Formula, Symmetry, System, Theory, Remark, Result
monoclinic Hf2BiSb5, Cm, -, r2SCAN, -, polycrystalline transverse sound velocity 2.127 km/s; Debye temperature Θ_D from the average sound velocity 239.3 K
chalcopyrite ZnSiAs2, -, "point defect Sb_Zn, site fraction 1/16", PBEsol, doubtful, substitution energy 2.93 eV